hybrid DFT (HSE06) predicts that ZrNbFe2P2 in Pmn21 has a computed band gap of 0.0 eV.

DD-RSH-CAM gives AgPbOBr in P4/nmm, No. 129 (at 3 GPa) a computed band gap of 2.1 eV.